First-principles data

single Ru adatom on Ir-substituted Cu(111) (Ir in 1/4 of the top layer); RPBE (remark: not checked against measurements; the added element's arrangement is assumed); adatom migration barrier for hopping in the most favorable direction 0.624 eV; barrier for replacement of a surface-layer atom by the adatom (exchange process) 0.869 eV